Cs₂NaAsBr₆ (Fm-3m) was studied in r²SCAN+rVV10, where its density-of-states mass of the electrons equals 1.09 mₑ, its density-of-states mass of the holes equals 7.29 mₑ, its electrons' least distance to the next band, among the states near their edge equals 1.07 eV, its electron mass in the lightest direction equals 0.44 mₑ, its electron mass in the heaviest direction equals 0.44 mₑ and its distance from the electrons' edge to the other spin's equals 0.00 eV.
corundum-type Mg4Ta2O9 (P-3c1) was studied in a calculation of effective masses (r²SCAN on HSE06's structure, without spin-orbit coupling), where its density-of-states mass of the electrons equals 1.35 mₑ, its density-of-states mass of the holes equals 7.79 mₑ, its mean hole mass equals 3.38 mₑ, its electrons' least distance to the next band, among the states near their edge equals 0.22 eV, its electron mass in the lightest direction equals 1.05 mₑ and its electron mass in the heaviest direction equals 1.73 mₑ.
Ga₂AlAsTe₃ (Cm) was studied in a calculation of effective masses (r²SCAN on HSE06's structure, without spin-orbit coupling), where its density-of-states mass of the electrons equals 0.17 mₑ, its density-of-states mass of the holes equals 1.95 mₑ, its mean hole mass equals 0.58 mₑ, its electrons' least distance to the next band, among the states near their edge equals 0.47 eV, its electron mass in the lightest direction equals 0.14 mₑ and its electron mass in the heaviest direction equals 0.28 mₑ.
Within r²SCAN, perovskite calcium tin oxide is found to have a density-of-states mass of the electrons of 0.41 mₑ, a density-of-states mass of the holes of 6.47 mₑ, an electrons' least distance to the next band, among the states near their edge of 2.48 eV, an electron mass in the lightest direction of 0.39 mₑ, an electron mass in the heaviest direction of 0.45 mₑ and a distance from the electrons' edge to the other spin's of 0.00 eV.
SrZrF₆ (strontium hexafluorozirconate) (Cmme) was studied in r²SCAN+rVV10, where its density-of-states mass of the electrons equals 9.83 mₑ, its density-of-states mass of the holes equals 4.41 mₑ, its electrons' least distance to the next band, among the states near their edge equals 0.06 eV, its electron mass in the lightest direction equals 6.89 mₑ, its electron mass in the heaviest direction equals 34.75 mₑ and its distance from the electrons' edge to the other spin's equals 0.00 eV.
spinel-type beryllium phosphorus nitride was studied in a calculation of effective masses (r²SCAN on HSE06's structure, without spin-orbit coupling), where its density-of-states mass of the electrons equals 1.01 mₑ, its density-of-states mass of the holes equals 6.04 mₑ, its mean hole mass equals 0.82 mₑ, its electrons' least distance to the next band, among the states near their edge equals 0.00 eV, its electron mass in the lightest direction equals 0.48 mₑ and its electron mass in the heaviest direction equals 0.48 mₑ.
Within r²SCAN, without spin-orbit coupling, at 300 K, K₃Se₂S (P-62m) is found to have a density-of-states mass of the electrons of 0.94 mₑ and a density-of-states mass of the holes of 3.33 mₑ.
Within r²SCAN+rVV10, TiSnO₄ (Cmmm) is found to have a density-of-states mass of the electrons of 0.76 mₑ, a density-of-states mass of the holes of 1.66 mₑ, an electrons' least distance to the next band, among the states near their edge of 1.02 eV, an electron mass in the lightest direction of 0.68 mₑ, an electron mass in the heaviest direction of 0.95 mₑ and a distance from the electrons' edge to the other spin's of 0.00 eV.
ordered Mg₀.₆Hg₀.₄Se (I-4m2) was studied in r²SCAN+rVV10, where its density-of-states mass of the electrons equals 0.15 mₑ, its density-of-states mass of the holes equals 2.67 mₑ, its electrons' least distance to the next band, among the states near their edge equals 1.97 eV, its electron mass in the lightest direction equals 0.15 mₑ, its electron mass in the heaviest direction equals 0.20 mₑ and its distance from the electrons' edge to the other spin's equals 0.00 eV.
CuGa2AsTe2 (I-4m2) was studied in r²SCAN+rVV10, without spin-orbit coupling, at 300 K, where its density-of-states mass of the electrons equals 0.06 mₑ and its density-of-states mass of the holes equals 0.91 mₑ.
GaAl4Sb5 (Imm2) was studied in a calculation of effective masses (r²SCAN on HSE06's structure, without spin-orbit coupling), where its density-of-states mass of the electrons equals 0.42 mₑ, its density-of-states mass of the holes equals 1.16 mₑ, its mean hole mass equals 0.37 mₑ, its electrons' least distance to the next band, among the states near their edge equals 0.14 eV, its electron mass in the lightest direction equals 0.14 mₑ and its electron mass in the heaviest direction equals 0.48 mₑ.
Within r²SCAN, Ti₃O₃N₂ (Cmcm) is found to have a density-of-states mass of the electrons of 1.63 mₑ, a density-of-states mass of the holes of 0.95 mₑ, an electrons' least distance to the next band, among the states near their edge of 0.04 eV, an electron mass in the lightest direction of 0.50 mₑ, an electron mass in the heaviest direction of 3.68 mₑ and a distance from the electrons' edge to the other spin's of 0.00 eV.
MgAl₂Se₄ (R-3m) was studied in r²SCAN+rVV10, where its density-of-states mass of the electrons equals 0.21 mₑ, its density-of-states mass of the holes equals 5.33 mₑ, its electrons' least distance to the next band, among the states near their edge equals 0.41 eV, its electron mass in the lightest direction equals 0.18 mₑ, its electron mass in the heaviest direction equals 0.34 mₑ and its distance from the electrons' edge to the other spin's equals 0.00 eV.
YAlCO (P6₃mc) was studied in a calculation of effective masses (r²SCAN on HSE06's structure, without spin-orbit coupling), where its density-of-states mass of the electrons equals 1.49 mₑ, its density-of-states mass of the holes equals 1.87 mₑ, its mean hole mass equals 0.97 mₑ, its electrons' least distance to the next band, among the states near their edge equals 0.18 eV, its electron mass in the lightest direction equals 0.38 mₑ and its electron mass in the heaviest direction equals 1.55 mₑ.
Hf(SO₄)₂ (hafnium sulphate) (Pnma) was studied in r²SCAN+rVV10, where its density-of-states mass of the electrons equals 4.13 mₑ, its density-of-states mass of the holes equals 7.19 mₑ, its electrons' least distance to the next band, among the states near their edge equals 0.00 eV, its electron mass in the lightest direction equals 0.60 mₑ, its electron mass in the heaviest direction equals 23.62 mₑ and its distance from the electrons' edge to the other spin's equals 0.00 eV.
ordered CdTe₀.₂₅S₀.₇₅ (R3m) was studied in a calculation of effective masses (r²SCAN on HSE06's structure, without spin-orbit coupling), where its density-of-states mass of the electrons equals 0.12 mₑ, its density-of-states mass of the holes equals 2.01 mₑ, its mean hole mass equals 0.75 mₑ, its electrons' least distance to the next band, among the states near their edge equals 1.24 eV, its electron mass in the lightest direction equals 0.13 mₑ and its electron mass in the heaviest direction equals 0.15 mₑ.
SrSi₂O₅ (Cmce) was studied in r²SCAN, where its density-of-states mass of the electrons equals 0.45 mₑ, its density-of-states mass of the holes equals 3.99 mₑ, its electrons' least distance to the next band, among the states near their edge equals 0.55 eV, its electron mass in the lightest direction equals 0.39 mₑ, its electron mass in the heaviest direction equals 0.58 mₑ and its distance from the electrons' edge to the other spin's equals 0.00 eV.
chalcopyrite CuGaTe2 (I-42d) was studied in r²SCAN, without spin-orbit coupling, at 300 K, where its density-of-states mass of the electrons equals 0.08 mₑ and its density-of-states mass of the holes equals 0.76 mₑ.
perovskite strontium germanate was studied in r²SCAN, where its density-of-states mass of the electrons equals 0.18 mₑ, its density-of-states mass of the holes equals 4.77 mₑ, its electron mass in the lightest direction equals 0.19 mₑ, its electron mass in the heaviest direction equals 0.19 mₑ, its distance from the electrons' edge to the other spin's equals 0.00 eV and its holes' least distance to the next band, among the states near their edge equals 0.00 eV.
Sc₃InS₆ (I4₁/amd) was studied in r²SCAN+rVV10, where its density-of-states mass of the electrons equals 0.39 mₑ, its density-of-states mass of the holes equals 5.15 mₑ, its electrons' least distance to the next band, among the states near their edge equals 0.35 eV, its electron mass in the lightest direction equals 0.38 mₑ, its electron mass in the heaviest direction equals 0.48 mₑ and its distance from the electrons' edge to the other spin's equals 0.00 eV.
Within r²SCAN, Lu3Sb5O12 (I-43m) is found to have a density-of-states mass of the electrons of 10.09 mₑ, a density-of-states mass of the holes of 7.19 mₑ, an electrons' least distance to the next band, among the states near their edge of 0.00 eV, an electron mass in the lightest direction of 2.91 mₑ, an electron mass in the heaviest direction of 2.91 mₑ and a distance from the electrons' edge to the other spin's of 0.00 eV.
Sr5(AsO4)3F (P63/m) was studied in r²SCAN, where its density-of-states mass of the electrons equals 0.47 mₑ, its density-of-states mass of the holes equals 12.22 mₑ, its electrons' least distance to the next band, among the states near their edge equals 1.49 eV, its electron mass in the lightest direction equals 0.46 mₑ, its electron mass in the heaviest direction equals 0.50 mₑ and its distance from the electrons' edge to the other spin's equals 0.00 eV.
BaGe₂O₅ (barium digermanate) (C2/c) was studied in r²SCAN, where its density-of-states mass of the electrons equals 0.46 mₑ, its density-of-states mass of the holes equals 6.03 mₑ, its electrons' least distance to the next band, among the states near their edge equals 0.57 eV, its electron mass in the lightest direction equals 0.46 mₑ, its electron mass in the heaviest direction equals 0.49 mₑ and its distance from the electrons' edge to the other spin's equals 0.00 eV.
RbInBr₄ (Pnna) was studied in a calculation of effective masses (r²SCAN on HSE06's structure, without spin-orbit coupling), where its density-of-states mass of the electrons equals 0.56 mₑ, its density-of-states mass of the holes equals 4.52 mₑ, its mean hole mass equals 5.31 mₑ, its electrons' least distance to the next band, among the states near their edge equals 0.33 eV, its electron mass in the lightest direction equals 0.52 mₑ and its electron mass in the heaviest direction equals 0.63 mₑ.
YScS₃ (Pnma) was studied in r²SCAN, where its density-of-states mass of the electrons equals 2.41 mₑ, its density-of-states mass of the holes equals 0.86 mₑ, its electrons' least distance to the next band, among the states near their edge equals 0.00 eV, its electron mass in the lightest direction equals 0.93 mₑ, its electron mass in the heaviest direction equals 2.36 mₑ and its distance from the electrons' edge to the other spin's equals 0.00 eV.
beta-hafnium molybdate (C2/c) was studied in r²SCAN+rVV10, where its density-of-states mass of the electrons equals 2.15 mₑ, its density-of-states mass of the holes equals 5.32 mₑ, its electrons' least distance to the next band, among the states near their edge equals 0.11 eV, its electron mass in the lightest direction equals 1.33 mₑ, its electron mass in the heaviest direction equals 3.26 mₑ and its distance from the electrons' edge to the other spin's equals 0.00 eV.
AlSe (aluminum monoselenide) (R3m) was studied in a calculation of effective masses (r²SCAN on HSE06+D3's structure, without spin-orbit coupling), where its density-of-states mass of the electrons equals 1.19 mₑ, its density-of-states mass of the holes equals 1.15 mₑ, its mean hole mass equals 0.50 mₑ, its electrons' least distance to the next band, among the states near their edge equals 1.43 eV, its electron mass in the lightest direction equals 0.42 mₑ and its electron mass in the heaviest direction equals 0.52 mₑ.
Within r²SCAN+rVV10, InAlSe3 (P61) is found to have a density-of-states mass of the electrons of 0.98 mₑ, a density-of-states mass of the holes of 5.67 mₑ, an electrons' least distance to the next band, among the states near their edge of 0.08 eV, an electron mass in the lightest direction of 0.58 mₑ, an electron mass in the heaviest direction of 0.76 mₑ and a distance from the electrons' edge to the other spin's of 0.00 eV.
SrWN3 (P1) was studied in r²SCAN, where its density-of-states mass of the electrons equals 4.50 mₑ, its density-of-states mass of the holes equals 5.05 mₑ, its electrons' least distance to the next band, among the states near their edge equals 1.27 eV, its electron mass in the lightest direction equals 0.57 mₑ, its electron mass in the heaviest direction equals 41.31 mₑ and its distance from the electrons' edge to the other spin's equals 0.00 eV.
Within r²SCAN+rVV10, Y₂MoO₃(SeO₃)₃ (P-1) is found to have a density-of-states mass of the electrons of 9.23 mₑ, a density-of-states mass of the holes of 5.34 mₑ, an electrons' least distance to the next band, among the states near their edge of 0.01 eV, an electron mass in the lightest direction of 3.99 mₑ, an electron mass in the heaviest direction of 22.49 mₑ and a distance from the electrons' edge to the other spin's of 0.00 eV.
AlAsO3 (R-3) was studied in r²SCAN+rVV10, without spin-orbit coupling, at 300 K, where its density-of-states mass of the electrons equals 5.14 mₑ and its density-of-states mass of the holes equals 1.24 mₑ.
Within r²SCAN+rVV10, ordered ZnTe₀.₅S₀.₅ (P-4m2) is found to have a density-of-states mass of the electrons of 0.18 mₑ, a density-of-states mass of the holes of 1.34 mₑ, an electrons' least distance to the next band, among the states near their edge of 1.56 eV, an electron mass in the lightest direction of 0.17 mₑ, an electron mass in the heaviest direction of 0.19 mₑ and a distance from the electrons' edge to the other spin's of 0.00 eV.